Calculated properties

When the reaction O-H* + Hf(OiPr)4 → O-Hf(OiPr)3* + iPrOH (Hf(OiPr)4 = tetraisopropoxohafnium) at a full inhibitor layer of aniline (bound by aniline + OH* → C6H6N* + H2O; 4.2 per nm²) on amorphous HfO2 with 6.7 OH/nm² (in-plane cell area 1.19 nm²) is calculated with HSE06-D3(BJ)//r2SCAN+rVV10 (remark: not checked against measurements; a surface atom is drawn up, over an unknown barrier; one patch of a glass that a learned potential made), the reaction energy (from the separated reactants to the adsorbed products) is 0.19 eV and the reaction energy (from the separated reactants to the separated products) is 0.68 eV. When the reaction O-H* + HfCl4 → O-HfCl3* + HCl on dried a-SiO2 substrate with strained Si exposed at the surface and free OH at 1.4 groups/nm² (10 Pa gas pressure, 1.45 nm² cell) is calculated with transition-state theory on r2SCAN+rVV10 (remark: this method missed its lab check on sticking probabilities; a lower path may exist; one patch of a glass that a learned potential made; the slab has a lower form; with estimated vibrations), the log10 of the net rate per site in s⁻¹, ignoring competing reactions (150 °C) is 2.7, the log10 of the net rate per site in s⁻¹, ignoring competing reactions (250 °C) is 2.5, the log10 of the net rate per site in s⁻¹, ignoring competing reactions (350 °C) is 2.0 and the log10 of the net rate per site in s⁻¹, ignoring competing reactions (450 °C) is 1.7. When the reaction [C6H5N]H* + Ta(NtBu)(NMe2)3 → [C6H5N]Ta(NtBu)(NMe2)2* + HNMe2 (Ta(NtBu)(NMe2)3 = (tert-butylimido)tris(dimethylamido)tantalum) at a full inhibitor layer of aniline (bound by aniline → C6H6N* + ½ H2; 2.7 per nm²), less one molecule per cell, on W(110) (clean surface) (in-plane cell area 1.48 nm²) is calculated with r2SCAN+rVV10 (remark: not checked against measurements; from a constrained structure, not a true saddle), the transition-state energy (relative to the separated reactants) is -0.43 eV. When H2 adsorbed on a full inhibitor layer of benzenethiol (bound by PhSH → C6H5S* + ½ H2; 2.8 per nm²) on bare TiN(100) (1.78 nm² cell) is calculated with r2SCAN+rVV10 (remark: this method missed its lab check on layers' densities and losses), the molecular adsorption energy (negative if bound) is -0.19 eV. When bis(ethylcyclopentadienyl)ruthenium adsorbed on a full inhibitor layer of (3-aminopropyl)triethoxysilane (bound by APTES → SiC9H22NO3* + ½ H2; 1.3 per nm²) on bare Ru(0001) (1.57 nm² cell, gas at 10 Pa) is calculated with transition-state theory on rev-vdW-DF2//r2SCAN+rVV10 (remark: not checked against measurements; with estimated vibrations), the log10 of the equilibrium fractional coverage by the intact molecule, ignoring reactions (250 °C) is -7.3. When MoCl5 adsorbed on a full inhibitor layer of butanethiol (bound by BuSH → C4H9S* + ½ H2; 5.9 per nm²), less one molecule per cell, on Cu(100) (clean surface) (in-plane cell area 1.01 nm²) is calculated with transition-state theory on r2SCAN+rVV10 (remark: not checked against measurements; it binds more strongly between the inhibitors; the adsorbed precursor is ionized, so this holds only at about one per cell; the reference layer relaxed to a lower form; with estimated vibrations), the Arrhenius activation energy of molecular desorption (400 °C) is 1.82 eV, the log10 of the prefactor of molecular desorption in s⁻¹ (400 °C) is 16.8, the log10 of the rate constant of molecular desorption in s⁻¹ (250 °C) is -0.7, the log10 of the rate constant of molecular desorption in s⁻¹ (400 °C) is 3.2 and the log10 of the rate constant of molecular desorption in s⁻¹ (550 °C) is 5.7.